Within rev-vdW-DF2, the reaction Ru(acac)3* + O* → Ru(CH3C(O)CHC(CH2)O)(acac)2* + OH* on Ru(10-15) precovered with 5.9 O per nm² (1.69 nm² cell, acac: acetylacetonate) (remark: the layer rearranges into a higher form than its reference, and a lower one may exist; the search may have missed a lower arrangement of the layer) is found to have a C-H distance in the transition state (breaking bond) of 1.39 Å, a H-O distance in the transition state (forming bond) of 1.35 Å, a magnitude of the transition state's imaginary frequency (rigid slab) of 1567 cm-1, a net Bader charge on the adsorbate in the transition state of -1.38 e and a zero-point correction to the forward barrier of -0.15 eV. the decomposition of surface-bound CH3CH2I to surface-bound CH2CH2I and H on Rh(111) with 5.0 coadsorbed I atoms per nm² (1.01 nm² cell) was studied in rev-vdW-DF2, where its C-H distance in the transition state (breaking bond) equals 1.57 Å, its magnitude of the transition state's imaginary frequency (rigid slab) equals 841 cm-1, its net Bader charge on the adsorbate in the transition state equals 0.06 e and its zero-point correction to the forward barrier equals -0.17 eV.